First-principles data

At the r²SCAN level, the (001) scheelite LiYF₄ surface (film thickness 10.7 Å) shows an E_surf of 0.83 J m⁻².

According to r2SCAN+SOC, the (110) MgScRhPd surface (space group F-43m, No. 216) (film thickness 6.7 Å) has an E_surf of 1.48 J m⁻².

At the HSE level, the (110) surface of TiRuRhZn (space group F-43m) (10.6 Å film) (remark: doubtful: it includes the strain energy of another functional's geometry) shows an E_surf of 2.15 J m⁻².

According to GGA-PBEsol, the (11-20) InAl₄As₄Sb surface (space group R3m, No. 160) (film thickness 4.1 Å) has an E_surf of 0.56 J m⁻².